Simulation summary

Within DFT (LDA), Al2SeS [P-6m2, #187] (P-6m2 atomic arrangement with 0% mixed pairs) (remark: doubtful: it includes the strain energy of another functional's geometry) is found to have a relative energy vs. the P-6m2 ordering with 33% heteroatomic pairs of -0.117 meV per atom. Ga2SeS [P-6m2, #187] (P-6m2 atomic arrangement with 0% mixed pairs) was studied in DFT (LDA) (remark: doubtful: it includes the strain energy of another functional's geometry), where its relative energy vs. the P-6m2 ordering with 33% heteroatomic pairs equals 0.138 meV per atom.